Simulation summary

Within WC, Zn₂AgMg (I-4m2) is found to have a density of states within about 0.2 eV of the Fermi level of 0.246 states/eV per atom and a mean Fermi velocity of 10.61 10⁵ m/s.

Within GGA-PBEsol, AgBa₄ (Pm-3m) is found to have a density of states within about 0.2 eV of the Fermi level of 1.109 states/eV per atom, a shear modulus (Hill average) of 7.31 GPa, a Young's modulus (Hill average) of 18.63 GPa, an elastic constant C11 of 26.03 GPa, an elastic constant C12 of 7.67 GPa and an elastic constant C44 of 6.27 GPa.

Zr2Ir3Cd2 (R-3m) was studied in rMS-RPBEl, where its density of states within about 0.2 eV of the Fermi level equals 0.505 states/eV per atom.

Within r²SCAN, GaCuAuMg (F-43m) is found to have a density of states within about 0.2 eV of the Fermi level of 0.209 states/eV per atom and a mean Fermi velocity of 13.18 10⁵ m/s.

Pd₂W (Immm) (+1% biaxial strain in the (001) plane) was studied in r²SCAN, where its density of states within about 0.2 eV of the Fermi level equals 0.542 states/eV per atom, its mean Fermi velocity equals 5.291 10⁵ m/s, its energy relative to the unstrained cell equals 4.636 meV/atom and its mean in-plane stress, positive in tension equals 4.889 GPa.

gold difluoride (AuF₂) (Cmce) (-1% uniaxial strain along [001]) was studied in rVV10, where its density of states within about 0.2 eV of the Fermi level equals 0.533 states/eV per atom, its energy relative to the unstrained cell equals 0.110 meV/atom and its uniaxial stress, positive in tension equals -0.206 GPa.

Within r2SCAN-L, Zr3RuPd2Al3 (P-62m) is found to have a density of states within about 0.2 eV of the Fermi level of 0.745 states/eV per atom.

Within AM05, BiCsN (C2/m) is found to have a density of states within about 0.2 eV of the Fermi level of 0.580 states/eV per atom.

Ga₂BaSi₂ (P-3m1) was studied in HISS+SOC, where its density of states within about 0.2 eV of the Fermi level equals 0.093 states/eV per atom.

AlGaNbTi (Pmmm) (+2% biaxial strain in the (100) plane, other dimensions held) was studied in GGA-PBEsol, where its density of states within about 0.2 eV of the Fermi level equals 0.563 states/eV per atom, its mean Fermi velocity equals 4.795 10⁵ m/s, its energy relative to the unstrained cell equals 11.32 meV/atom and its mean in-plane stress, positive in tension equals 5.524 GPa.

Au₂InSb (R-3m) (+2.4% uniaxial strain along [1-100]) was studied in optB86b-vdW, where its density of states within about 0.2 eV of the Fermi level equals 0.455 states/eV per atom, its mean Fermi velocity equals 10.42 10⁵ m/s and its uniaxial stress, positive in tension equals -0.572 GPa.

When SnFe3 (P63/mmc) is measured, the ordered moment is 2.27 μB (D0_19, for Fe, 77 K). Within HSE, D019 SnFe₃ (P6₃/mmc) is found to have a density of states within about 0.2 eV of the Fermi level of 0.315 states/eV per atom, a spin polarisation near the Fermi level of -23.82 % and a largest spin moment on one atom of 3.076 μB.

dinickel boride (Ni₂B) (P6₃/mmc) (on the lattice of Pt2B) was studied in rMS-RPBEl, where its density of states within about 0.2 eV of the Fermi level equals 0.735 states/eV per atom.

Within BEEF-vdW, Cu₂Ni (I4/mmm) is found to have a density of states within about 0.2 eV of the Fermi level of 0.689 states/eV per atom and a mean Fermi velocity of 4.335 10⁵ m/s.

Within DFT-LDA, Ni₂W (P6/mmm) is found to have a density of states within about 0.2 eV of the Fermi level of 0.757 states/eV per atom and a mean Fermi velocity of 4.358 10⁵ m/s.

Sn₂AuRh (P-3m1) was studied in AM05, where its density of states within about 0.2 eV of the Fermi level equals 0.448 states/eV per atom.

Within DFT-LDA, Sr2Au3Ge (R-3m) is found to have a density of states within about 0.2 eV of the Fermi level of 0.402 states/eV per atom.

Within GGA-PBEsol, Cu₂Ru₂YC (P4/mmm) is found to have a density of states within about 0.2 eV of the Fermi level of 0.713 states/eV per atom, a shear modulus (Hill average) of 60.89 GPa, a Young's modulus (Hill average) of 165.0 GPa, an elastic constant C11 of 389.9 GPa, an elastic constant C12 of 95.41 GPa and an elastic constant C13 of 132.2 GPa.

L12 Pt₃Ti (Pm-3m) (+2% uniaxial strain along [111], other dimensions held) was studied in MGGAC, where its density of states within about 0.2 eV of the Fermi level equals 0.340 states/eV per atom and its mean Fermi velocity equals 2.785 10⁵ m/s.

AlGa₃AsSb₃ (P3m1) was studied in DFT-LDA, where its density of states within about 0.2 eV of the Fermi level equals 0.042 states/eV per atom, its shear modulus (Hill average) equals 33.95 GPa, its Young's modulus (Hill average) equals 85.43 GPa, its elastic constant C11 equals 107.1 GPa, its elastic constant C12 equals 39.05 GPa and its elastic constant C13 equals 26.96 GPa.

Ga₂Cu₂ZrSc (P-6m2) was studied in r²SCAN, where its density of states within about 0.2 eV of the Fermi level equals 0.690 states/eV per atom, its Drude plasma energy (mean over directions) equals 3.132 eV, its Drude plasma energy (in the basal plane) equals 2.897 eV, its Drude plasma energy (along c) equals 3.558 eV, its resistivity times mean free path, ρλ (mean over directions) equals 14.03 10⁻¹⁶ Ω m² and its resistivity times mean free path, ρλ (in the basal plane) equals 17.29 10⁻¹⁶ Ω m².

Experimentally, unstrained Pd3Co (phase not stated) has an ordered moment of 1.92 μB (for Co, neutron diffraction). Pd₃Co (P4/mmm) (+2% biaxial strain in the (001) plane) was studied in DFT-LDA, where its density of states within about 0.2 eV of the Fermi level equals 1.125 states/eV per atom, its mean Fermi velocity equals 3.213 10⁵ m/s, its spin polarisation near the Fermi level equals -47.08 %, its largest spin moment on one atom equals 1.951 μB and its mean in-plane stress, positive in tension equals 4.111 GPa.

Pd3Zn (Pm-3m) (+0.75% biaxial strain in the (001) plane) was studied in LDA (VWN), where its density of states within about 0.2 eV of the Fermi level equals 1.051 states/eV per atom and its mean Fermi velocity equals 3.518 10⁵ m/s.

PtRh₃ (Cmmm) was studied in HISS, where its density of states within about 0.2 eV of the Fermi level equals 0.959 states/eV per atom and its mean Fermi velocity equals 5.375 10⁵ m/s.

Within LAK, BiVTi₂ (P4/mmm) is found to have a density of states within about 0.2 eV of the Fermi level of 0.961 states/eV per atom and a mean Fermi velocity of 2.818 10⁵ m/s.

Pt₂Ta (Cmcm) (+1.5% uniaxial strain along [100], other dimensions held) was studied in r²SCAN, where its density of states within about 0.2 eV of the Fermi level equals 0.361 states/eV per atom, its energy relative to the unstrained cell equals 4.962 meV/atom and its uniaxial stress, positive in tension equals 6.425 GPa.

Within GGA-PBEsol, Al₂Ag₂Mg (C2/m) is found to have a density of states within about 0.2 eV of the Fermi level of 0.265 states/eV per atom.

Hf₂CS (R-3m) was studied in r²SCAN, where its density of states within about 0.2 eV of the Fermi level equals 0.289 states/eV per atom, its mean Fermi velocity equals 4.201 10⁵ m/s, its Drude plasma energy (mean over directions) equals 3.398 eV, its Drude plasma energy (in the basal plane) equals 4.005 eV, its resistivity times mean free path, ρλ (mean over directions) equals 23.51 10⁻¹⁶ Ω m² and its resistivity times mean free path, ρλ (in the basal plane) equals 17.41 10⁻¹⁶ Ω m².

Within r²SCAN, CsN₂ (I4/mmm) is found to have a density of states within about 0.2 eV of the Fermi level of 0.654 states/eV per atom, a mean Fermi velocity of 3.792 10⁵ m/s, a Drude plasma energy (mean over directions) of 3.363 eV, a Drude plasma energy (in the basal plane) of 2.905 eV, a Drude plasma energy (along c) of 4.128 eV and a resistivity times mean free path, ρλ (mean over directions) of 18.95 10⁻¹⁶ Ω m².

ordered CuS₀.₅Te₀.₅ (P-4m2) was studied in SCAN, where its density of states within about 0.2 eV of the Fermi level equals 0.546 states/eV per atom and its mean Fermi velocity equals 5.153 10⁵ m/s.

Within HSE, SrLaIr (P3m1) is found to have a density of states within about 0.2 eV of the Fermi level of 0.418 states/eV per atom, a shear modulus (Hill average) of 9.94 GPa, a Young's modulus (Hill average) of 26.30 GPa, an elastic constant C11 of 58.02 GPa, an elastic constant C12 of 21.22 GPa and an elastic constant C13 of 13.55 GPa.

Cu₂NiAl (Pmm2) was studied in GGA-PBEsol, where its density of states within about 0.2 eV of the Fermi level equals 0.391 states/eV per atom, its mean Fermi velocity equals 5.960 10⁵ m/s, its shear modulus (Hill average) equals 58.03 GPa, its Young's modulus (Hill average) equals 156.0 GPa, its Drude plasma energy (mean over directions) equals 6.284 eV and its resistivity times mean free path, ρλ (mean over directions) equals 8.820 10⁻¹⁶ Ω m².